Calculated properties

Task: estimate the harmonic transition-state theory on rev-vdW-DF2 result for *HCOOH → *CHOH + *O on Mo(110) predosed with oxygen to 6.2 atoms nm⁻² (A = 1.12 nm²) (remark: this method missed its lab check on clean surfaces' barriers; the barrier may be too high, as the path starts above the reactants' lowest state; any barrier to entering the layer is left out).
Answer: base-10 logarithm of the reaction probability per incident gas molecule at 300 °C, if not blocked by the layer 0.0